Simulation summary

Formula & Symmetry & Case & Functional & Result \\
\hline
CaCdPb & P-62m & (11-21) surface & r2SCAN & surface energy σ 0.7 J m⁻² \\
Ga3Nb5 & I4/mcm, tetragonal & - & r2SCAN & magnetic moment per atom 0.0 μB/atom \\
ZnAg2SiTeS3 & Cm, monoclinic & - & r2SCAN+rVV10 & calculated density 4.95 g cm⁻³; energy relative to the most stable decomposition products 107 meV per atom; cohesive energy 3.52 eV/atom \\
VMg2O4Cl & Pbcm, orthorhombic & - & r2SCAN & V/N 15 Å³/atom \\
TlAsO2 & Cc, monoclinic & - & the study of doping limits (r2SCAN+rVV10, against HSE06's band edges) & n-type doping limit below the conduction band minimum 0.58 eV \\
CaLaCrTiO6 & Pc & - & r2SCAN+U & formation energy per atom -3.3 eV/atom \\
PdCeAs & P63/mmc, hexagonal & - & r2SCAN & calculated density 8.17 g cm⁻³; energy relative to the most stable decomposition products -60 meV per atom; cohesive energy 4.97 eV/atom; DOS at EF 0.14 per eV per atom \\
LiNdBi & Pnma & (013) surface & r2SCAN+rVV10 & workfunction 3.3 eV \\